Calculated properties

With PBEsol, we obtain for Pt10InPb (Pmmm) a formation energy per atom of -0.12 eV atom⁻¹.
With PET-OMat-S (machine-learned potential), we obtain for InCdAgS3 (Cm, no. 8) a formation energy per atom of -0.50 eV atom⁻¹.
Calculations on PbSeS (P21212) (2 + 2 superlattice) with rSCAN yield a median optical transition energy of 3.632 eV.
Calculations on CrMnB2 (P2/c, no. 13) ((2+2) SL) with MACE-MPA-0 (machine-learned potential) yield an average volume per atom of 8.1 Å3/atom.
With PBEsol, we obtain for NiCoWMo (P4/nmm, no. 129) ((1+1) SL) a mass density of 12.94 g cm⁻³, an average nearest-neighbour interatomic distance of 2.615 Å, an a-axis lattice constant of 3.718 Å, a cell length c of 7.379 Å, an average distance from Mo to its 12 nearest neighbors of 2.625 Å and an average distance from W to its 12 nearest neighbors of 2.620 Å.
With HSE06, we obtain for FeRhZr4 (I422, no. 97) a calculated band gap of 0.00 eV.
Calculations on rock-salt lead monoselenide (Fm-3m, no. 225) with PBEsol yield a K0 of 54 GPa. Experiment gives it a bulk modulus of 54 GPa (clausthalite).
With PBEsol, we obtain for PdPtFe2SiGe (P4mm, no. 99) ((1+1) SL) a net spin moment of 0.61 Bohr magnetons per atom.